Simulation summary

Crystal  Symmetry  Functional  Average volume per atom [Å³/atom]
DyZr3N2  I4/mmm  r2SCAN  17.0